{"compound": "BiMnO3", "space_group": "Pnma", "method": "r2SCAN+U", "avg. on-site spring constant k of Bi [N/m]": 153, "avg. on-site spring constant k of Mn [N/m]": 278, "avg. on-site spring constant k of O [N/m]": 133}
{"compound": "Bi₂P₄O₁₃", "space_group": "C2/c", "method": "r²SCAN", "remark": "without LO-TO splitting", "highest-frequency Γ mode without LO–TO splitting [cm⁻¹]": 1262}
{"compound": "FeAlTeO6", "space_group": "P-31c", "system": "at 600 K", "method": "r2SCAN+U", "lattice thermal conductivity [W/m·K]": 5.6, "kL (no isotope scattering) [W/m·K]": 5.7, "lattice thermal conductivity including grain-boundary scattering (100 nm grains) [W/m·K]": 4.5, "thermal diffusivity of the lattice [mm²/s]": 1.5, "isochoric volumetric heat capacity [MJ/(m³ K)]": 3.65, "heat-capacity-weighted anharmonic linewidth (% of frequency)": 2.2}
{"compound": "Na2Se2", "space_group": "P63/mmc", "method": "r2SCAN+rVV10", "√⟨u²⟩ per Cartesian component for Na at 0 K [Å]": 0.073, "√⟨u²⟩ per Cartesian component for Se at 0 K [Å]": 0.051}